| Formula | Case | Theory | Remark | Result |
|---|---|---|---|---|
| amorphous Ga₂O₃ | O atom (neighbours Ga at 1.78 Å (which has 3 O), Ga at 1.92 Å (5 O), Ga at 1.94 Å (5 O); 3.02 Å from the defect) at an O vacancy with one H 2.1 Å away (charge 0; as H on metal; the missing O was bonded to 3 Ga; the metals nearest to the vacant site are Ga at 1.1 Å, Ga at 1.8 Å, Ga at 3.0 Å, Ga at 3.5 Å and Ga at 3.7 Å) | HSE06 on r²SCAN geometries | not checked against measurements; a learned potential made the glass; this form is never the stable one in HSE06 | isotropic ¹⁷O hyperfine coupling -43.0 MHz; principal ¹⁷O hyperfine value (smallest in size) -29.6 MHz; principal ¹⁷O hyperfine value (middle in size) -29.7 MHz; principal ¹⁷O hyperfine value (largest in size) -69.6 MHz |
| hydroxylated monoclinic HfO2(-111), with 2.3 terminal OH and 2.3 bridging OH per nm² | surface Hf atom (bonded to 7 O; 1.8 Å below the adsorbate-free surface's top heavy atom) beside intact adsorbed NbCl5, coverage 0.76 per nm² | PBEsol ΔSCF on r²SCAN+rVV10 geometries | its lab check passed, but had no case like this; its calibration, in a metal, may not carry over; a bond of the surface opens; less sure for a transition metal in a compound | core-level Hf 4f7/2 binding energy (from the vacuum level of the adsorbate-free surface, calibrated to one measured line) 21.12 eV |
| amorphous In-Zn oxide (In:Zn = 1:3) | 54 Zn atoms, defect-free, quenched sample 7 | HSE06 on r²SCAN geometries | such values missed their lab check; a learned potential made the glass | mean size of the quadrupole coupling C_Q of ⁶⁷Zn (over all) 19.4 MHz; mean size of the quadrupole coupling C_Q of ⁶⁷Zn (over the 45 bonded to 4 O) 18.9 MHz; mean size of the quadrupole coupling C_Q of ⁶⁷Zn (over the 8 bonded to 5 O) 19.2 MHz |
| amorphous mixed oxide of indium, gallium and zinc in the atomic proportions 2:1:3 | O atom (bonded to 2 Ga and 1 Zn at 1.81 to 2.05 Å), defect-free, melt-quenched sample 5 | r2SCAN meta-GGA | such values missed their lab check; a learned potential made the glass | quadrupole coupling C_Q of ¹⁷O 4.51 MHz; field-gradient asymmetry η 0.76 |